Computed values

[transition-state theory on HSE06-D3(BJ)//r²SCAN+rVV10] O-WF₅*-bearing amorphous SiO₂ surface with 4.1 OH per nm², made by O-H* + WF₆ → O-WF₅* + HF, reaction WF5* + H2 → WHF4* + HF, cell footprint 1.45 nm², gas pressure set to 10 Pa (remark: not checked against measurements; one patch of a glass that a learned potential made; the reference surface relaxed to a lower form; the slab has a lower form): Arrhenius activation energy of the reaction from the adsorbed state at 250 °C = 1.66 eV, log10(k/s⁻¹) from the adsorbed state at 250 °C = -6.3, common logarithm of the rate coefficient for the reverse process (per second) at 250 °C = 8.5, log10 of the reactive sticking probability at 250 °C = -19.0
[r2SCAN] a-InGaO (In:Ga = 1:1), Ga atom (bonded to 5 O; 3.86 Å from the defect) at an O vacancy (charge 0; the missing O was bonded to 3 In; nearest metals In at 1.7 Å, In at 1.9 Å, In at 2.6 Å, Ga at 3.4 Å and Ga at 3.5 Å) (remark: not checked against measurements; a learned potential made the glass; with the core hole its sign may differ): initial-state Ga 1s core-level shift (CLS) from the mean Ga binding energy in the defect-free film = -0.22 eV, ΔE_B(Ga 1s, initial state) with respect to the same site in the defect-free cell = 0.09 eV
[PBE0-D3(BJ)//ωB97X-D3(BJ)] gaseous ZrCl2(OiPr), name: dichloro(isopropoxo)zirconium (remark: not checked against measurements): VIE = 7.23 eV, first adiabatic ionization energy = 6.94 eV, VEA = 0.71 eV, AEA = 0.78 eV, vertical electron detachment energy of the anion = 0.85 eV
[r²SCAN+rVV10] restructured amorphous InGaZnO₄ surface bearing OH groups following uptake of 1.7 HF per nm², in-plane supercell area: 1.16 nm2 (remark: a rebuilt layer, which a real surface needn't reach; one patch of a glass that a learned potential made): surface-modification-induced change in vacuum level relative to the electrostatic potential at the slab center = 0.01 eV
[PBEsol] Si (space group Fd-3m), in compression along [100], other stresses relaxed (remark: not checked against measurements): ideal compressive strength σ_c (first local maximum in true stress) = 9.80 GPa, compressive engineering strain at peak stress = 16 %
[r²SCAN-D4//ωB97X-D3(BJ)] gas-phase dissociation Ge(CH2tBu)Cl3 → Ge(CH2tBu)Cl2 + Cl (remark: not checked against measurements): BDE at 0 K = 3.87 eV
[ωB97X-D3(BJ)] gaseous TaCl4(SMe)⁺, doublet, cation of: tetrachloro(methanethiolato)tantalum: shortest central atom–ligand distance d(Ta–Cl) = 2.229 Å, max. central atom-ligand distance d(Ta-Cl) = 2.243 Å, interatomic distance d(Ta-S) = 2.658 Å, narrowest Cl–Ta–Cl angle = 98 °, largest Cl–Ta–Cl bond angle = 119 °, minimum bond angle θ(Cl–Ta–S) = 81 °
[r²SCAN+rVV10] interfacial Ag in a coherent heterostructure of Cu(111) and two h-BN layers, site of lowest segregation energy, one solute atom per 0.66 nm², near-coincidence match of 1:1 surface cells, in-plane rotation 0°, misfit accommodated by straining BN 0.7% and 0.7% (remark: an idealized interface, with no sites tried inside the BN): closest Ag-Cu separation at the solute atom = 2.59 Å, closest Ag-N separation at the solute atom = 2.90 Å, closest Ag-B separation at the solute atom = 3.25 Å, Bader charge of the Ag solute = -0.12 e, magnetic moment of the Ag solute (Hirshfeld) = 0.00 Bohr magnetons, Voronoi atomic volume of segregated Ag = 15.0 Å3
[RPBE//r²SCAN+rVV10] W (110), bare, full inhibitor layer of acetylacetone (enol) (bound by Hacac → C5H7O2* + ½ H2), A = 1.48 nm², θ = 2.7 molecules nm⁻² (remark: r2SCAN+rVV10 missed its lab check on layers' densities and losses; this form may be reached only by further steps): mean ΔE_r per molecule = -0.80 eV, reaction energy of putting back the most weakly held molecule = -0.20 eV
[DD-PBE0 on HSE06 geometries] wurtzite ZnO (space group P63mc), Cu on Zn's site next to N on O's site, charge 0, spin 1, about C1 symmetry, nucleus: Cu with 1 N at 1.82 Å and 3 O at 1.98 to 2.02 Å, part of the defect and with the most spin (remark: transition-metal guests' couplings missed their lab check; the orbital term is left out, and may be large): ⁶³Cu anisotropic hyperfine constant b (A∥ = a + 2b) = 138 MHz
[LC-ωPBE-D3(BJ)/SMD//B3LYP-D4] the aqueous cleavage of the Ge-O bond of GeF3-OGe(OH)3 (a cluster model of GeO2) by HF, 3 further explicit waters, etchant at 1 mol/L, an alternative to the lowest path found, associative path (remark: this method missed its lab check; rough, as a constrained structure stands in for a saddle): largest free energy barrier at 25 °C measured from the reactants or any preceding minimum = 33.9 kJ mol⁻¹
[r²SCAN+rVV10//rev-vdW-DF2] the reaction 2 Rh(acac)(CO)2(g) + 5 Al(CH3)3(g) → Rh2Al5(s) + 2 CH3CCC(CH3)O(g) + 13/2 C2H2(g) + 6 CO(g) + 17 H2(g), acac: acetylacetonate (remark: this method missed its lab check, putting depositions too far uphill): reaction energy (electronic) = 28.61 eV, reaction Gibbs energy at 200 °C with all gaseous species at partial pressures of 1 bar = 10.54 eV, reaction Gibbs energy at 300 °C with all gaseous species at partial pressures of 1 bar = 7.53 eV, reaction Gibbs energy at 400 °C with all gaseous species at partial pressures of 1 bar = 4.49 eV
[PW6B95-D3(BJ)//ωB97X-D3(BJ)] reactant complex for gas-phase abstraction from NiCl₂ by CH₃ to give NiCl and CH₃Cl, spin doublet (remark: not checked against measurements; spin-contaminated): ΔH(298 K) relative to separated reactants = -116.0 kJ mol⁻¹
[a collision-limit estimate on r²SCAN-D4//PBE0-D3(BJ)] gas-phase reaction YCp2(NEt2) → YCp2 + NEt2 (remark: not checked against measurements): upper limit of log10 k∞ (k∞ in s⁻¹) at 200 °C = -15.9, upper limit of log10 k∞ (k∞ in s⁻¹) at 300 °C = -9.6, upper limit of log10 k∞ (k∞ in s⁻¹) at 400 °C = -5.2
[ωB97M-V/C-PCM//B3LYP-D4] the aqueous oxidation of the Si-H bond of Si(SiH3)(CH3)(OH)-H (a cluster model of silicon with carbon) by HO2⁻, 3 further explicit waters, etchant at 1 mol/L, multistep oxidation (remark: this method missed its lab check; no saddle was found, so a constrained structure stands in for it): first transition-state free energy referenced to the reactants at infinite separation (silicon–oxygen bond formation, 25 °C) = 28.1 kJ mol⁻¹
[optB88-vdW//rev-vdW-DF2] Langmuir–Hinshelwood step cyclo[C(CHCH)CHCHCHCH](a) + O(a) → cyclo[C(CHC)CHCHCHCH](a) + OH(a) over Ni(111) (remark: not checked against measurements): energy change of the surface reaction, each species adsorbed on its own = 0.18 eV
[transition-state theory on ωB97M-V//r²SCAN+rVV10] amorphous Ta2O5 with 4.7 OH per nm², reaction O-[C4H12NSi]* + Hf(NMe2)4 → O-Hf(NMe2)3* + [C4H12NSi]NMe2 (Hf(NMe2)4 = tetrakis(dimethylamido)hafnium) at a full inhibitor layer of bis(dimethylamino)dimethylsilane (bound by SiMe2(NMe2)2 + H* → SiC4H12N* + C2H7N; 3.1 per nm²), less one molecule per cell,, 1.27 nm² cell, gas at 10 Pa (remark: not checked against measurements; from a constrained structure, not a true saddle; one patch of a glass that a learned potential made; other bonds change too; the slab has a lower form; the true top may be higher; with estimated vibrations): log10(r_net / s⁻¹) per site at 150 °C, competing reactions neglected = -12.9, log10(r_net / s⁻¹) per site at 250 °C, competing reactions neglected = -11.7, log10(r_net / s⁻¹) per site at 350 °C, competing reactions neglected = -10.9
[RPBE] Au self-diffusion in the Σ5 (310)[001] symmetric tilt GB of fcc Au (remark: the same calculation in r2SCAN missed its lab check): E_a along [001], with any defect formation energy included = 0.33 eV
[rev-vdW-DF2//r²SCAN+rVV10] HCl on GaN(101̄0) with full NH₂ coverage of the top Ga atoms and full H coverage of the top N atoms (one per atom), molecularly adsorbed at 1.01 per nm² (remark: not checked against measurements; at best metastable, as a reacted form is lower in r2SCAN+rVV10): adsorption energy, negative when adsorption is favourable = -0.17 eV
[a collision-limit estimate on PBE0-D3(BJ)] gas-phase reaction TiCl3(OSiMe3) → TiCl3 + OSiMe3 (remark: not checked against measurements): upper limit of log10 k∞ (k∞ in s⁻¹) at 200 °C = -31.4, upper limit of log10 k∞ (k∞ in s⁻¹) at 300 °C = -22.7, upper limit of log10 k∞ (k∞ in s⁻¹) at 400 °C = -16.6
[HSE06] 4H-silicon carbide, P-F pair (P_Si–Fᵢ), charge-state-specific ground-state geometry (remark: the pair may not be bound; its two charges lie on unlike sites or axes; not checked against measurements): (+2/0) charge transition level above the VBM at -1.5% hydrostatic volume change = 0.537 eV, (+2/0) charge transition level above the VBM at +1.5% hydrostatic volume change = 0.570 eV, (+2/0) charge transition level above the VBM at -2% biaxial strain in the (001) plane = 0.622 eV, (+2/0) charge transition level above the VBM at +2% biaxial strain in the (001) plane = 0.318 eV, (+2/0) charge transition level above the VBM at -1% strain under uniaxial stress along [100], most favorable defect orientation = 0.511 eV, (+2/0) charge transition level above the VBM at +1% strain under uniaxial stress along [100], most favorable defect orientation = 0.488 eV
[r²SCAN+rVV10] free-standing (110)-oriented film of polar orthorhombic HfO₂ (Pmn21, 5 cation layers thick), indexing cell 3.4 Å × 5.1 Å × 3.8 Å, HF uptake of 1 per 47 Å² per side (remark: not checked against measurements; sensitive to the arrangement of H; the k-mesh can miss a band edge): electron affinity from the bulk CBM, averaged over both surfaces = 3.41 eV
[PBEsol] anatase-type TiO₂ with Si occupying 1 of the Ti sites in 8 formula units, (101) epilayer, in-plane biaxial strain 0%, space group P4̄2m, anatase prototype axes, monodomain, strain clamped, T = 0 K (remark: the same calculation in r2SCAN+rVV10 missed its lab check): through-thickness large-signal dielectric constant κ for a ±1 MV/cm field swing = 42.8, field-induced polarization perpendicular to the film at 1 MV/cm, for the stiffer field polarity = 3.68 μC/cm², out-of-plane W_st at 1 MV/cm (stiffer field polarity) = 1.83 J/cm³
[RPBE ΔSCF on r²SCAN+rVV10 geometries] bare (111)-oriented rhodium surface, C atom (bonded to H, C and 2 Co) of intact adsorbed dicobalt hexacarbonyl tert-butylacetylene, θ = 1.01 nm⁻² (remark: not checked against measurements; at best metastable, as a reacted form is lower): core-level C 1s binding-energy shift (relative to C bonded to H, C and 2 Co in gaseous CCTBA, after adding the adsorbate-free surface's work function) = -1.55 eV